Within r²SCAN+rVV10, the Mössbauer signal from 121Sb nuclei in Cl7 Sb3 Te1 (space group Cm) is found to have a mean isomer shift against InSb of -7.93 mm/s.

Within r²SCAN+rVV10, the Mössbauer signal from 121Sb nuclei in Ag1 Sb2 Se3 Te1 (space group R-3m) is found to have a mean isomer shift against InSb of -6.19 mm/s.

The 121Sb Mössbauer spectrum of ZrZnSb2 (space group Amm2) was studied in r2SCAN meta-GGA, where its mean isomer shift against InSb equals -0.09 mm/s.

The Mössbauer signal from 121Sb nuclei in Au1 Ba2 Pd4 Sb3 (space group P-4m2) was studied in r2SCAN meta-GGA, where its mean isomer shift against InSb equals 0.78 mm/s.

The Mössbauer signal from 121Sb nuclei in Cl1 F8 Sb1 (space group P-1) was studied in r²SCAN+rVV10, where its mean isomer shift against InSb equals 9.81 mm/s.

Within r2SCAN meta-GGA, the Mössbauer signal from 121Sb nuclei in Ba2 Ga1 Pd4 Sb3 (space group P-4m2) is found to have a mean isomer shift against InSb of 0.85 mm/s.

The Mössbauer signal from 121Sb nuclei in Cs2 O11 Sb4 (space group C2/m) was studied in r2SCAN meta-GGA, where its mean isomer shift against InSb equals 8.01 mm/s.

Within r²SCAN+rVV10, the 121Sb Mössbauer spectrum of BaYbCdSb2 (space group Cmc21) is found to have a mean isomer shift against InSb of 1.03 mm/s.